DFT results

- Hf4AlC2Se (P-6m2), +0.75% biaxial strain in the (0001) plane: GGA-PBEsol average DOS within approximately ±0.2 eV of the Fermi level 0.194 states/eV per atom, energy relative to the unstrained structure 1.659 meV/atom, ⟨σ∥⟩ (tension positive) 2.445 GPa
- AuK2Cs3P2 (R-3m, No. 166): mTASK calculated Eg 2.51 eV
- C4H10F4SiS2 (P2_1/c, No. 14), on the lattice of C4H10F4GeS2: GW (G₀W₀@r2SCAN) calculated Eg 8.52 eV
- Sr3Sb2P (P-62m, No. 189): GAM (remark: doubtful: the gap is so narrow that the bands may be crossed or inverted) calculated minimum vertical band gap 0.922 eV
- Al3CuPtNi (Pmm2, No. 25): BEEF-vdW cell volume per atom 16.5 Å3/atom
- SnO2 (C2/m, No. 12): PBEsol+D3 (remark: doubtful: it includes the strain energy of another functional's geometry) ΔEf -1.77 eV per atom; vs experiment: SnO2 (rutile, P42/mnm): formation enthalpy = -138.8 kcal/mol, or -2.006 eV/atom
- Lu4CO3 (Cmmm, No. 65), -1.5% biaxial strain in the (001) plane: r2SCAN meta-GGA (remark: doubtful) energy relative to the unstrained structure 7.556 meV/atom
- Ni2PtAl5 (I4/mmm, No. 139): PET-OMat-S (machine-learned potential) elastic tensor component C44 50.32 GPa, Poisson's ratio (Voigt–Reuss–Hill average) 0.339, longitudinal sound speed in the polycrystalline material 5.554 km/s, transverse acoustic velocity vT in polycrystalline form 2.741 km/s, θD from elastic constants 384.1 K
- CaB2F8 (P-3m1, No. 164), +0.8% biaxial strain in the (0001) plane: rev-vdW-DF2 strain along the (0001) plane normal -1.140 %
- AlCoMn6 (P4/mmm, No. 123): PBEsol+DMFT largest lasting magnetic moment of any d shell in the paramagnetic regime 2.082 μ_B, max. instantaneous d moment 2.688 μ_B
- Hf3Pb3C4Ge2 (Pmm2): GGA-PBEsol crystal density 9.250 g/cm^3, average nearest-neighbor distance 2.316 angstrom, lattice parameter along the a axis 3.584 angstrom, b lattice parameter 3.649 angstrom, lattice constant c 18.54 angstrom, mean first-shell distance at the Hf site 2.354 angstrom
- Ag3Nb4 (P6/mmm, No. 191): r2SCAN meta-GGA crystal density 9.308 g/cm^3, average nearest-neighbor distance 2.657 angstrom, lattice parameter along the a axis 5.245 angstrom, lattice constant c 5.206 angstrom, mean Ag-site bond distance (CN = 4) 2.622 angstrom
- InMnVF6 (P312), -3.6% uniaxial strain along [11-20], other dimensions held: rMS-RPBEl magnetization M 0.78 μB per atom
- ZnCd3S2Te2 (Pm, No. 6): MACE-MPA-0 (machine-learned potential) cell volume per atom 29.6 Å3/atom
- Cs3Rb2CuBiSb (R3m): GW (G₀W₀@HSE06) calculated minimum vertical band gap 1.935 eV
- VCu2NaS4 (P-42m, No. 111): DFT-LDA CBM effective mass 2.57 mₑ
- C10H2F4O2Te (P-1, No. 2): r2SCAN+rVV10 (remark: doubtful: it includes the strain energy of another functional's geometry) ΔEf -0.41 eV per atom
- PtFeMnTi (F-43m, No. 216): r2SCAN meta-GGA (remark: doubtful) bulk modulus K 157 GPa
- Ir2MnTa (P4/mmm, No. 123), spins 120° spiral: GGA-PBEsol (remark: doubtful) E − E(FM start) 34.58 meV per Mn atom
- WCo2Si3 (P-4m2, No. 115), +0.8% biaxial strain in the (001) plane: PET-OMat-S (machine-learned potential) cell volume per atom 13.8 Å3/atom
- IrTl2Br5 (P4/mmm, No. 123): MACE-MPA-0 (machine-learned potential) (remark: without LO-TO splitting) top zone-centre optical mode 206 cm⁻¹
- CoRuSc4 (P4/mmm, No. 123), +0.5% biaxial strain in the (001) plane: GGA-PBEsol average DOS within approximately ±0.2 eV of the Fermi level 0.718 states/eV per atom, spin polarization near the Fermi level -2.23 %, maximum site-projected spin moment 0.692 μ_B, energy relative to the unstrained structure 0.533 meV/atom, ⟨σ∥⟩ (tension positive) 0.885 GPa
- Cd8Mg2S6TeSe3 (Pm, No. 6), at 2 GPa: GW (G₀W₀@r2SCAN) calculated minimum vertical band gap 2.094 eV
- NbPt4S6Se4 (P3m1), +1.6% uniaxial strain along [11-20]: r2SCAN+rVV10 calculated Eg 0.00 eV